Computed values

- clean TiSi2(001) with the C54 structure, H2O adsorbed on a full inhibitor layer of bis(dimethylamino)dimethylsilane (bound by SiMe2(NMe2)2 → SiC4H12N* + C2H6N*; 1.3 per nm²), surface cell area 1.57 nm²: transition-state theory on rev-vdW-DF2//r2SCAN+rVV10 (remark: r2SCAN+rVV10 missed its lab check on layers' densities and losses; the slab has a lower form) activation energy for molecular desorption from the Arrhenius equation at 250 °C 0.57 eV, lg(k_des/s⁻¹), molecular desorption, T = 150 °C 8.9, lg(k_des/s⁻¹), molecular desorption, T = 250 °C 10.2, lg(k_des/s⁻¹), molecular desorption, T = 350 °C 11.1, lg(k_des/s⁻¹), molecular desorption, T = 450 °C 11.7
- bare TiN(100), tricarbonyl(trimethylenemethane)ruthenium adsorbed on a full inhibitor layer of 1,3-diisopropylimidazol-2-ylidene (bound by IiPr → C9H15N2* + ½ H2; 1.7 per nm²), less one molecule per cell,, 1.78 nm² cell: transition-state theory on optB88-vdW//r2SCAN+rVV10 (remark: not checked against measurements; with estimated vibrations) activation energy for molecular desorption from the Arrhenius equation at 250 °C 1.36 eV, lg(k_des/s⁻¹), molecular desorption, T = 150 °C 3.5, lg(k_des/s⁻¹), molecular desorption, T = 250 °C 6.6, lg(k_des/s⁻¹), molecular desorption, T = 350 °C 8.7
- hydroxyl-covered hexagonal La2O3(0001) (OH coverage 10.0 nm⁻²), MoCl5 adsorbed on a full inhibitor layer of aniline (bound by aniline + OH* → C6H6N* + H2O; 3.3 per nm²), surface cell area 1.20 nm²: transition-state theory on HSE06-D3(BJ)//r2SCAN+rVV10 (remark: not checked against measurements; the adsorbed precursor is ionized, so this holds only at about one per cell; the slab has a lower form; the surface has many forms, and lower ones may exist; with estimated vibrations) activation energy for molecular desorption from the Arrhenius equation at 400 °C 1.12 eV, lg(k_des/s⁻¹), molecular desorption, T = 250 °C 5.7, lg(k_des/s⁻¹), molecular desorption, T = 400 °C 8.2, lg(k_des/s⁻¹), molecular desorption, T = 550 °C 9.7
- clean (111) surface of platinum, MoCl5 adsorbed on a full inhibitor layer of butanethiol (bound by BuSH → C4H9S* + ½ H2; 5.4 per nm²), less one molecule per cell,, surface cell area 1.67 nm²: transition-state theory on optB88-vdW//r2SCAN+rVV10 (remark: not checked against measurements; the inhibitors move aside, over an unknown barrier; with estimated vibrations) activation energy for molecular desorption from the Arrhenius equation at 400 °C 1.41 eV, lg(k_des/s⁻¹), molecular desorption, T = 250 °C 4.5, lg(k_des/s⁻¹), molecular desorption, T = 400 °C 7.6, lg(k_des/s⁻¹), molecular desorption, T = 550 °C 9.5
- a-HfO2 (6.7 OH/nm²), (cyclopentadienyl)tris(dimethylamido)hafnium adsorbed on a full inhibitor layer of 1-octanethiol (bound by OctSH + OH* → C8H17S* + H2O; 4.2 per nm²), less one molecule per cell,, surface cell area 1.19 nm²: transition-state theory on optB88-vdW//r2SCAN+rVV10 (remark: not checked against measurements; one patch of a glass that a learned potential made; with estimated vibrations) activation energy for molecular desorption from the Arrhenius equation at 250 °C 1.10 eV, lg(k_des/s⁻¹), molecular desorption, T = 150 °C 6.0, lg(k_des/s⁻¹), molecular desorption, T = 250 °C 8.6, lg(k_des/s⁻¹), molecular desorption, T = 350 °C 10.2
- clean (110) surface of tungsten, tetrakis(dimethylamido)hafnium adsorbed on a full inhibitor layer of benzoic acid (bound by PhCOOH → C7H5O2* + ½ H2; 2.0 per nm²), less one molecule per cell,, surface cell area 1.48 nm²: transition-state theory on rev-vdW-DF2//r2SCAN+rVV10 (remark: not checked against measurements; with estimated vibrations) activation energy for molecular desorption from the Arrhenius equation at 250 °C 1.74 eV, lg(k_des/s⁻¹), molecular desorption, T = 150 °C 2.9, lg(k_des/s⁻¹), molecular desorption, T = 250 °C 6.9, lg(k_des/s⁻¹), molecular desorption, T = 350 °C 9.6
- bare Co(0001), MoCl5 adsorbed on a full inhibitor layer of butylphosphonic acid (bound by BuPO3H2 → PC4H10O3* + ½ H2; 5.4 per nm²), 1.47 nm² cell: transition-state theory on r2SCAN+rVV10 (remark: not checked against measurements; the adsorbed precursor is ionized, so this holds only at about one per cell; with estimated vibrations) activation energy for molecular desorption from the Arrhenius equation at 400 °C 0.84 eV, log₁₀ of the Arrhenius prefactor for desorption of the intact molecule, in s⁻¹, at 400 °C 16.8, lg(k_des/s⁻¹), molecular desorption, T = 250 °C 8.7, lg(k_des/s⁻¹), molecular desorption, T = 400 °C 10.6, lg(k_des/s⁻¹), molecular desorption, T = 550 °C 11.7
- clean (110) surface of molybdenum, MoF6 adsorbed on a full inhibitor layer of ethanol (bound by EtOH → C2H5O* + ½ H2; 5.9 per nm²), surface cell area 1.54 nm²: transition-state theory on r2SCAN+rVV10 (remark: not checked against measurements; the adsorbed precursor is ionized, so this holds only at about one per cell; with estimated vibrations) activation energy for molecular desorption from the Arrhenius equation at 400 °C 2.30 eV, log₁₀ of the Arrhenius prefactor for desorption of the intact molecule, in s⁻¹, at 400 °C 15.3, lg(k_des/s⁻¹), molecular desorption, T = 250 °C -6.9, lg(k_des/s⁻¹), molecular desorption, T = 400 °C -1.9, lg(k_des/s⁻¹), molecular desorption, T = 550 °C 1.2